First-principles data

(100) BeAg2SnS4 surface (I-42m), 10.5 Å film by HSE06 -> ionization potential (IP) 5.90 eV
(010) Ba2CaF6 surface (Immm), 5.9 Å film by HSE06 -> ionization potential (IP) 9.29 eV